Computed values

We ran DFT-r2SCAN on CaSb (space group P63/mmc) and found that its a-axis length is 4.791 Å, its lattice parameter c is 6.565 Å, its crystallographic density Dx is 4.119 g/cm^3, its mean nearest-neighbour distance is 3.216 Å and its shortest interatomic distance d_min is 3.216 Å.

When a (100)-oriented surface of double perovskite Sr2CuOsO6 (5.3 Å slab) is calculated with HISS (remark: doubtful: this k-mesh is coarse for a metal), the electron affinity (EA) is 3.9 eV.

When a (0001)-oriented surface of rhombohedral Rh3Al4 (space group R-3m) (20.2 Å slab) is calculated with optB86b-vdW (remark: doubtful: it includes the strain energy of another functional's geometry), the surface energy σ is 1.7 J/m^2.

When triclinic Sr3Tl6As4P2 (space group P-1) is calculated with DFT-PBEsol, the formation energy is -0.4 eV per atom.